DFT results

cubic quadruple perovskite PrMn7O12 by r2SCAN -> formation enthalpy -2.30 eV/atom
BiB3O3S3 [R3, No. 146] by HSE06+D3 -> magnetization M 0.00 μ_B/atom
LiFe2F6 [P21], element: Li by r2SCAN+U -> average binding energy of the Li atoms 4.21 eV/atom, mean deinsertion voltage from the starting composition to the Li-free host 4.21 V, relative volume increase over the lattice with all lithium extracted 0.5 %, energy above the convex hull of competing phases for the host emptied of all lithium 98 meV atom⁻¹, energy above the convex hull with all lithium removed 98 meV atom⁻¹
Ti2MoB6 [P6/mmm, No. 191] by r2SCAN -> bulk modulus K 282 GPa